LuYInGa (P4mm) by PBEsol => free-carrier plasma energy in the ab plane 4.472 eV, Drude ħω_p (c-axis component) 3.934 eV, mean ρ0 × λ over crystal directions 16.96 10⁻¹⁶ Ω m², ρλ figure of merit for basal-plane transport 15.94 10⁻¹⁶ Ω m², c-axis resistivity scaling figure of merit (ρ0λ) 19.48 10⁻¹⁶ Ω m²